First-principles data

amorphous InGaZnO4 of low density (5.53 g/cm³), Ga atom (bonded to 4 O; 3.66 Å from the defect) at an O vacancy (charge +2; the missing O was bonded to 2 In and 1 Ga; nearest metals In at 2.2 Å, Ga at 2.3 Å, In at 2.4 Å, In at 3.3 Å and Ga at 3.6 Å) | LAK on r2SCAN geometries (remark: such values missed their lab check; a learned potential made the glass) | NQCC C_Q for Ga-71 5.1 MHz
amorphous indium gallium zinc oxide with an atomic ratio of In:Ga:Zn = 1:1:2, Ga atom (bonded to 4 O at 1.85 to 1.92 Å), defect-free quenched configuration #3 | r²SCAN (remark: such values missed their lab check; a learned potential made the glass) | NQCC C_Q for Ga-71 17.4 MHz | electric-field-gradient (EFG) asymmetry η 0.52